DFT results

DFT (PBEsol) predicts that HfNi2Rh (P4/mmm) has a mean atomic volume of 13.3 Å3/atom.